1. AlZr6As2 (space group P-62m, hexagonal), (10-10) slab, 19.0 Å thick: r²SCAN+D3(BJ) surface energy γ 2.05 J m⁻²
2. GaAgCa2N (space group P2_1/m, monoclinic), (001) slab, 14.7 Å thick: HSE12s (remark: doubtful: it includes the strain energy of another functional's geometry) surface energy γ 0.55 J m⁻²